First-principles data

A Zn atom (bonded to 4 O; 3.96 Å from the defect) at an O vacancy (charge 0; the missing O was bonded to 2 In, 1 Ga and 1 Zn; nearest metals In at 1.7 Å, Zn at 1.9 Å, Ga at 2.1 Å, In at 2.7 Å and Zn at 3.7 Å) in amorphous indium gallium zinc oxide with an atomic ratio of In:Ga:Zn = 2:1:3 was studied in r2SCAN meta-GGA (remark: not checked against measurements; a learned potential made the glass; with the core hole its sign may differ), where its initial-state Zn 1s binding-energy shift (relative to its element's mean in the defect-free film) equals 0.28 eV and its initial-state Zn 1s binding-energy shift (relative to the same atom without the defect) equals 0.09 eV.

A Zn atom (bonded to 4 O; to 5 O without the defect; 2.05 Å from the defect) at an O vacancy (charge +2; the missing O was bonded to 4 Zn; nearest metals Zn at 1.9 Å, Zn at 2.1 Å, Zn at 2.4 Å, Zn at 2.9 Å and Zn at 2.9 Å) in amorphous In-Zn oxide (In:Zn = 1:3) was studied in r2SCAN meta-GGA (remark: not checked against measurements; a learned potential made the glass; without the cell's charged background, about 0.2 eV higher per unit of positive charge; with the core hole its sign may differ), where its initial-state Zn 1s binding-energy shift (relative to its element's mean in the defect-free film) equals 0.19 eV and its initial-state Zn 1s binding-energy shift (relative to the same atom without the defect) equals 0.17 eV.